DFT results

ionizing electron–Ge(NH2)2 collision producing Ge(NH2) + NH2⁺ + 2e in the gas phase / ωB97M-V//ωB97X-D3(BJ) (remark: not checked against measurements) / minimum energy thermochemically required for the reaction at 0 K 14.70 eV
gas-phase dissociation IrCp(CO)(PF3)⁻ → IrCp(CO)⁻ + PF3 / ωB97M-V//ωB97X-D3(BJ) (remark: not checked against measurements) / dissociation energy (T = 0 K) 1.71 eV
short-circuited Pt/PbTiO3/Pt heterostructure (tetragonal P4mm film, all layers (001)-oriented), 16 cation planes thick, ending in TiO2 below and PbO above, fcc Pt strained to fit the film, abrupt single-domain model, polarized toward the top interface, at the interface that the polarization points away from / r2SCAN+rVV10 (remark: not checked against measurements) / areal density of O(film)–Pt(electrode) contacts 13.3 per nm² / shortest distance from a film oxygen atom to an electrode platinum atom 2.05 Å / average O(film)–Pt(electrode) bond length 2.06 Å / areal density of Ti(film)–Pt(electrode) contacts 26.6 per nm² / shortest distance from a film titanium atom to an electrode platinum atom 3.05 Å / average Ti(film)–Pt(electrode) bond length 3.06 Å
a-In–Ga–Zn–O with cation ratio In:Ga:Zn = 4:2:3, O atom (bonded to 2 In and 2 Zn at 1.93 to 2.24 Å), defect-free, quenched sample 2 / r²SCAN (remark: such values missed their lab check; a learned potential made the glass; the sign means little, as η is near 1) / nuclear quadrupole coupling constant C_Q of ¹⁷O -2.08 MHz / quadrupole asymmetry parameter η 0.90
NbOI2-structured monolayer NbOCl2, at -4% biaxial strain, relaxed from a polar start / PBEsol (remark: the same calculation in r2SCAN+rVV10 missed its lab check; it has no polar well) / polar displacement of the metals along the metal-oxygen chain axis 0.000 Å
OH-covered amorphous Al2O3 (7.2 nm⁻²), etch step *Al + *OH + HCl(g) → *Al-Cl + H2O(g) (HCl turning OH into H2O), 1.11 nm² cell / r2SCAN+rVV10 (remark: not checked against measurements; one patch of a glass that a learned potential made; the surface is metastable, as it has a lower form) / reaction energy ΔE = E(separated products) − E(separated reactants) -0.45 eV / energy of the adsorbed product state with respect to the separated reactants -0.84 eV / energy change on desorption of the gaseous product 0.39 eV
isolated neutral Sb–Xe diatomic system, lowest electronic state found, spin-unrestricted / scalar-relativistic r2SCAN / N↑ − N↓ at 1.4 Å separation 1 / N↑ − N↓ at 1.5 Å separation 1 / N↑ − N↓ at 1.6 Å separation 1 / N↑ − N↓ at 1.8 Å separation 1 / N↑ − N↓ at 2 Å separation 1 / N↑ − N↓ at 2.2 Å separation 1
methylated a-SiO2 representing SiOCH, with surface densities of 2.8 nm⁻² for Si-CH3 and 1.4 nm⁻² for OH, reaction O-H* + Ru(PhEt)(Et-chd) → O-Ru(Et-chd)(PhEt·H)* (Ru(PhEt)(Et-chd) = (1-ethyl-1,4-cyclohexadiene)(ethylbenzene)ruthenium), 1.45 nm² cell, gas at 10 Pa / transition-state theory on r2SCAN+rVV10 (remark: this method missed its lab check on sticking probabilities; a lower path may exist; one patch of a glass that a learned potential made; the slab may have a lower form; with estimated vibrations) / lg(A/s⁻¹) for the forward reaction of the adsorbed reactant, T = 250 °C 12.0 / log10 of the surface reaction rate constant relative to the adsorbed state, k in s⁻¹, T = 250 °C 0.0
the gas-phase dissociation AcOEt → OAc + C2H5, parent molecule: ethyl acetate / r2SCAN-D4//ωB97X-D3(BJ) (remark: not checked against measurements) / bond dissociation energy D_0 3.24 eV
Ga(OH)2(H2O)–AsH2 + H2O (aqueous Ga–As cleavage, GaAs cluster model), no further explicit waters, etchant at 1 mol/L, hydrolysis / r2SCAN-D4/SMD//B3LYP-D4 (remark: this method missed its lab check; the metal has fewer neighbors than in many solids, so may react far more easily than its film; the metal may hold too few waters; ωB97M-V's barriers on metals are below measured ones) / Gibbs free energy barrier at 25 °C (largest rise from the reactants or any preceding minimum) 76.4 kJ/mol / lg(k/s⁻¹) per bond from Eyring theory in pure H2O at 25 °C -0.6
ordered Sc0.125Al0.875N (Cm, monoclinic), Be on the Sc site (Be_{Sc}), an ordered alloy / DD-RSH-CAM (remark: a lower state may be missing; this method missed its lab check on levels) / PL FWHM (300 K, electron capture, initial charge 0) 0.73 eV
single interstitial Mo atom in a-W50Si20N30, relaxed from the largest voids, mean over sites / PBEsol on r2SCAN geometries (remark: the same calculation in r2SCAN missed its lab check; a learned potential made the glass; the glass settled further at some sites; some hops end in hardly any well; single hops understate the barrier to diffusion) / single-hop diffusion barrier, easiest hop 1.50 eV / solution energy at the transition state of the lowest-barrier hop (bulk Mo reference) 1.69 eV